crystal & case & method & remark & result \\
\hline
bare hexagonal La2O3(0001) & Si atom (in C3H9Si; bonded to 3 C, and to O of the surface) of reacted SiHMe3 (split into C3H9Si (on O) and H (on La)), coverage 0.83 per nm² & r2SCAN on r2SCAN+rVV10 geometries & other products may be lower & Bader effective charge of silicon in the ground state 2.90 e \\
bare Cu2O(111) & Si atom (in C8H21N2Si; bonded to H and 2 N, and to O of the surface) of reacted SiH2(NHtBu)2 (split into C8H21N2Si (on Cu and O) and OH (with O from the slab, with no bond to the surface)), coverage 0.81 per nm² & r2SCAN on r2SCAN+rVV10 geometries & another termination may be more stable; the surface is metastable, as it has a lower form; includes a rearrangement of the slab; other products may be lower & Bader effective charge of silicon in the ground state 3.01 e; final-state partial charge on Si from Bader analysis, including the charge of the core hole 2.79 e; extra electrons in the adsorbate's Bader volumes with the core hole relative to the ground state (overestimate of charge transfer) 0.35 \\